* Pb3SnTe4 [Cmmm]: PBEsol enthalpy of formation -0.35 eV/atom
* CdNbAu2 [P4/mmm]: r²SCAN enthalpy of formation -0.18 eV/atom
* rhombohedral Mg4 S4 Se1 Zn1 [R3m]: PBEsol enthalpy of formation -1.27 eV/atom
* monoclinic Al2 As2 Ga1 Sb1 [Cm]: rev-vdW-DF2 enthalpy of formation -0.32 eV/atom
* MgSc3O [Pmmm]: SevenNet-l3i5 (machine-learned potential) (remark: doubtful: it relaxed to a cell whose proportions differ from the given one's by over 8%) enthalpy of formation -1.25 eV/atom
* Zr2NiSi2 [Immm]: PBEsol enthalpy of formation -0.98 eV/atom
* monoclinic Pb1 Se2 Te3 Zn4 [C2/m]: PET-MAD-S 1.6 (machine-learned potential) enthalpy of formation -0.36 eV/atom
* trigonal In2 Rh2 Sn1 [P-3m1]: BLYP enthalpy of formation -0.25 eV/atom